monoclinic hafnium dioxide, complex formed by a nitrogen interstitial defect and a silicon substitutional on hafnium, charge +2, spin 1/2, about C1 symmetry, nucleus: O with 1 N at 1.32 Å and 3 Hf at 2.26 to 2.74 Å, 1.32 Å from the atom with the most spin; hybrid DFT (HSE06); smallest-magnitude principal value of the ¹⁷O hyperfine tensor 6.40 MHz; intermediate-magnitude principal value of the ¹⁷O hyperfine tensor 9.66 MHz; principal component of A(¹⁷O) with the largest absolute value -62.8 MHz; core-polarization contribution to the ¹⁷O isotropic hyperfine coupling constant 16.8 MHz
m-zirconium oxide, complex formed by a titanium substitutional on zirconium and a silicon substitutional on zirconium, charge +1, spin 1/2, about C1 symmetry, nucleus: O with 3 Zr at 2.03 to 2.21 Å, 2.79 Å from the atom with the most spin; hybrid DFT (HSE06) (remark: a lower, rearranged state exists); smallest-magnitude principal value of the ¹⁷O hyperfine tensor -0.15 MHz; intermediate-magnitude principal value of the ¹⁷O hyperfine tensor -0.29 MHz; principal component of A(¹⁷O) with the largest absolute value -12.7 MHz; core-polarization contribution to the ¹⁷O isotropic hyperfine coupling constant 3.36 MHz
θ-aluminium oxide, complex formed by a silicon substitutional on aluminum and a silicon substitutional on aluminum, charge -1, spin 1/2, on the Al site with 4 O at a mean 1.77 Å and the Al site with 6 O at a mean 1.93 Å, about Cs symmetry, nucleus: O with 4 Al at 1.82 to 2.00 Å, 3.71 Å from the atom with the most spin, mean of 2 alike; hybrid DFT (HSE06) (remark: this charge is never the stable one); smallest-magnitude principal value of the ¹⁷O hyperfine tensor -28.8 MHz; intermediate-magnitude principal value of the ¹⁷O hyperfine tensor -29.0 MHz; principal component of A(¹⁷O) with the largest absolute value -38.8 MHz; core-polarization contribution to the ¹⁷O isotropic hyperfine coupling constant 1.96 MHz